DFT results

Formula  Space group  Theory  Static k value  expt.
fluorite CdF2  Fm-3m  r²SCAN  7.9  static permittivity 8.33 (fluorite, 298 K)
Ba2ZrTiO6  Fm-3m  PBEsol  107.4  -